Calculated properties

r²SCAN-D4 on a saddle from the learned potential OrbMol-v2 predicts that the gas-phase reaction HfI4 + SiH3OSiOSiH3 → Hf(SiI(OSiH3)2)I3 (second reactant: a molecular model of a twofold Si, which is a silylene; surface modeled: silica) (remark: not checked against measurements; DFT didn't confirm this saddle) has a singlet transition-state energy without ZPE relative to the free reactants of -87.6 kJ/mol.
PBEsol on rescaled r²SCAN geometries predicts that an unsupported nanowire of diameter 1.06 nm with its axis along [010], made of orthorhombic rhodium silicide (Pnma, #62) (20-atom Rh10Si10 repeat unit) (remark: partly reconstructed from the ideal cut) has an electronic density of states at the Fermi energy, N(E_F) of 0.714 states/(eV atom).
PBEsol on r²SCAN+rVV10 geometries predicts that an M-phase (P21/c) ZrO2 (-101) film with 8 layers of metal ions and vacuum on both sides (2 H2O adsorbed on each surface per 35 Å² cell) (remark: the same calculation in r2SCAN+rVV10 missed its lab check) has a surface formation energy (mean of both faces, relative to the crystal and free H2O at 0 K) of 0.1 J/m2 and a total-energy change on adsorption per H2O added to the pristine slab (negative if stabilizing) of -1.404 eV.
rev-vdW-DF2 predicts that AlH3* dissociation to AlH2* + H* at the (111) surface of rhodium (remark: this method puts whole depositions too far uphill; a bond is so stretched that an adsorbate may be little more than its pieces) has a reaction energy with each species adsorbed separately of -0.07 eV.
optB88-vdW//r²SCAN+rVV10 gives HfCl4 adsorbed on a full inhibitor layer of methanethiol (bound by MeSH → CH3S* + ½ H2; 6.3 per nm²), less one molecule per cell, on bare Ru(0001) slab (lateral cell area: 1.57 nm²) (remark: not checked against measurements) an adsorption energy for molecular (undissociated) adsorption, negative if favorable of -1.56 eV.
rev-vdW-DF2 predicts that the band of the free N-H stretch of weakly hydrogen-bonded NH2 bonded to Al and N (one mode per cell) at the reacting site after the step N2H4(g) → N2H3* + H* (at two bonded surface atoms (bare Al and bare N)) on clean AlN(10-10) (lateral cell size 1.2 nm²) (remark: not checked against measurements; the product may have lower forms) has an IR intensity per cell with the field normal to the surface of 5.0 km/mol.
r²SCAN+rVV10 predicts that adsorbed XeF2 on unpassivated Si(100) with a p(2×2) buckled-dimer reconstruction (coverage 0.85 per nm², reacted: split into Xe (unbound) and 2 × F (on Si), 2 Xe-F bonds opened) has a shortest bond from adsorbate F to surface Si of 1.61 angstrom.
r²SCAN+rVV10 predicts that H2O adsorbed on a full inhibitor layer of ethanol (bound by EtOH → C2H5O* + ½ H2; 4.7 per nm²) on bare Cu(111) slab (lateral cell area: 1.48 nm²) (remark: this method missed its lab check on layers' densities and losses; includes a rearrangement of the surface) has an adsorption energy for molecular (undissociated) adsorption, negative if favorable of -0.53 eV.